First-principles data

Within GAM, BaNiSn2 [R-3m] (on the lattice of BaPdSn2) is found to have a density of states within about 0.2 eV of the Fermi level of 0.424 states/eV per atom and a mean Fermi velocity of 4.841 10⁵ m/s.